Simulation summary

Compound & Symmetry & System & Method & Remark & Result \\
\hline
In2Au & #62 & -1% (010) biaxial strain & PET-MAD-S 1.6 (machine-learned potential) & - & total energy per atom referenced to zero strain 1.033 meV per atom; average of the two in-plane principal stresses (tension taken as positive) -0.745 GPa \\
B2NSb & - & sheet, +0.75% biaxial strain in its plane & PBEsol & - & total energy per atom referenced to zero strain 1.098 meV per atom; average in-plane stress σ_2D (+ tensile, − compressive) 0.756 N/m \\
YBrClI & #2 & ε_[010] = -0.5%, uniaxial & rVV10 & - & total energy per atom referenced to zero strain 0.111 meV per atom; uniaxial stress σ (positive in tension) -0.244 GPa \\
NbTlBa2O6 & #148 & ε_[0001] = -0.8%, uniaxial & r2SCAN & - & total energy per atom referenced to zero strain 0.503 meV per atom; uniaxial stress σ (positive in tension) -1.340 GPa \\
Co4NiGe2 & #166 & -1.5% (0001) biaxial strain & r2SCAN & doubtful & total energy per atom referenced to zero strain 7.103 meV per atom; average of the two in-plane principal stresses (tension taken as positive) -6.467 GPa \\
ordered Ag2Sn0.5Si0.5S3 & #8 & shear strain of +1.5% between the [100] and [010] directions & r2SCAN & - & total energy per atom referenced to zero strain 0.222 meV per atom; shear stress 0.211 GPa \\
CoIr3 & #139 & ε_[001] = -1%, uniaxial & MACE-MPA-0 (machine-learned potential) & - & total energy per atom referenced to zero strain 1.790 meV per atom; uniaxial stress σ (positive in tension) -4.197 GPa \\
Ge2Si7C & #44 & shear strain of +4.5% between the [010] and [100] directions & PBEsol & - & total energy per atom referenced to zero strain 5.634 meV per atom; shear stress 2.195 GPa \\
In3PAsSb & #6 & +1% (001) biaxial strain & LDA & - & total energy per atom referenced to zero strain 2.074 meV per atom; average of the two in-plane principal stresses (tension taken as positive) 1.139 GPa \\
ZnBa2F6 & #139 & -1% (110) biaxial strain & PET-OMAD-S+D3(BJ) (machine-learned potential) & - & total energy per atom referenced to zero strain 0.834 meV per atom; average of the two in-plane principal stresses (tension taken as positive) -0.916 GPa \\
Sc4C3 & #220 & +1.5% (001) biaxial strain & PET-OMat-S+D3(BJ) (machine-learned potential) & - & total energy per atom referenced to zero strain 3.032 meV per atom; average of the two in-plane principal stresses (tension taken as positive) 2.269 GPa \\
Ru8Si & I4/mmm & -2.4% uniaxial strain along [110] & PET-OMat-S (machine-learned potential) & - & total energy per atom referenced to zero strain 6.364 meV per atom; uniaxial stress σ (positive in tension) -6.080 GPa \\
GaCoGe & #129 & (001) biaxial strain, ε_∥ = +2.4%, ε_⊥ = 0 & MACE-MPA-0 (machine-learned potential) & - & total energy per atom referenced to zero strain 11.81 meV per atom; average of the two in-plane principal stresses (tension taken as positive) 5.106 GPa \\
ordered Cs0.5K0.25Rb0.25Mg0.5Cd0.5Sb & #42 & ε_[100] = +2.4%, uniaxial & PET-OMAD-S (machine-learned potential) & - & total energy per atom referenced to zero strain 2.182 meV per atom; uniaxial stress σ (positive in tension) 0.860 GPa \\
In2SnGeGa2Se6 & Amm2 & +2.25% biaxial strain in the (001) plane, other dimensions held & r2SCAN & doubtful & total energy per atom referenced to zero strain 10.27 meV per atom \\
Sn3ZrSe8 & #164 & shear strain of +2.25% between the [11-20] and [0001] directions & PET-OMat-S+D3(BJ) (machine-learned potential) & - & total energy per atom referenced to zero strain 0.384 meV per atom; shear stress 0.210 GPa \\
Ti3Zr2Ge4 & #14 & (001) biaxial strain, ε_∥ = +2.4%, ε_⊥ = 0 & PET-OMat-S (machine-learned potential) & - & total energy per atom referenced to zero strain 18.10 meV per atom; average of the two in-plane principal stresses (tension taken as positive) 6.629 GPa \\
CsCl-type AlIr & - & ε_[001] = +0.75%, uniaxial & HSE06 & - & total energy per atom referenced to zero strain 0.248 meV per atom; uniaxial stress σ (positive in tension) 1.647 GPa \\
Ti2Te3 & #148 & (10-10) biaxial strain, ε_∥ = +3%, ε_⊥ = 0 & PET-OMat-S (machine-learned potential) & - & total energy per atom referenced to zero strain 15.16 meV per atom; average of the two in-plane principal stresses (tension taken as positive) 3.063 GPa \\
CaAgTeF & P4/nmm & +1% uniaxial strain along [001] & r2SCAN & - & total energy per atom referenced to zero strain 0.268 meV per atom; uniaxial stress σ (positive in tension) 0.518 GPa \\
AlIn2Sb3 & #139 & uniaxially strained by +3% along [110], zero transverse strain & MACE-MPA-0 (machine-learned potential) & - & total energy per atom referenced to zero strain 7.350 meV per atom; uniaxial stress σ (positive in tension) 2.710 GPa \\
Ru & - & -1.6% (0001) biaxial strain & MS-PBEl & doubtful & total energy per atom referenced to zero strain 16.93 meV per atom \\
CoHgC4N4Se4 & #82 & +0.8% (001) biaxial strain & PET-OMat-S+D3(BJ) (machine-learned potential) & doubtful: it relaxed to a cell whose proportions differ from the given one's by over 8% & total energy per atom referenced to zero strain 0.165 meV per atom; average of the two in-plane principal stresses (tension taken as positive) 0.156 GPa \\
Ni7Fe3 & #12 & +1.5% (001) biaxial strain & PET-OMat-S (machine-learned potential) & - & total energy per atom referenced to zero strain 4.696 meV per atom; average of the two in-plane principal stresses (tension taken as positive) 4.442 GPa \\